First-principles data

Ru(0001) + 1/4 ML O (hcp hollows, 2×2), band of the skeletal bend at C bonded to three C and Pt (mixed with the skeletal bend at Pt bonded to seven C and two Ru; skeletal bend at CH bonded to two C and Pt; the lower in wavenumber of 2 such; one mode per cell) at the reacting site after the step Pt(MeCp)Me3 → Pt(MeCp)Me2* + Me*, computational cell 1.0 nm² in area
functional: r2SCAN+rVV10
remark: not checked against measurements; the product may have lower forms
infrared intensity (per cell, field normal to the surface): 0.4 km/mol

reaction IrCl* → Ir* + Cl* on Al/Ir-terminated IrAl(110) precovered with 3.9 I per nm², slab area 1.02 × 10⁻¹⁴ cm² per cell
functional: r2SCAN+rVV10//rev-vdW-DF2
remark: the same calculation in rev-vdW-DF2 missed its lab check on clean surfaces' barriers
activation barrier from the adsorbed reactant: 0.63 eV
reverse activation barrier from the separately adsorbed products: 0.26 eV
energy of the transition state less that on the clean surface, both relative to the gas: 0.30 eV

slab of Si0.5Ge0.5(100) with OH and H bonded to the Si and Ge atoms of each dimer, respectively, on alternating sides of the row, etch step (*GeH)(*Si)2Si(OH) + HF(g) + H2O(g) → (*GeH)(*Si)SiF(OH) + *SiH + H2O(g) (HF breaking the Si-Si back bond, with H2O as the proton's relay), reactant geometry at Si: r(Si–O) = 1.66, r(Si–Si) = 2.35 and 2.36, r(Si–Ge) = 2.47 Å, scissile bond 2.35 Å, A_cell = 1.22 nm²
functional: RPBE//r2SCAN+rVV10
remark: not checked against measurements; one random arrangement of the alloy
co-adsorption energy of both molecules before reaction (negative if bound): -0.62 eV
reaction energy (from the separated reactants to the separated products, at the best site found): -0.48 eV

bare Co(0001), reaction SiCl4 → SiCl3* + Cl* (dissociative adsorption), 0.84 nm² cell
functional: RPBE//r2SCAN+rVV10
remark: not checked against measurements; other bonds change too
reaction energy (from the separated reactants to the product): -0.32 eV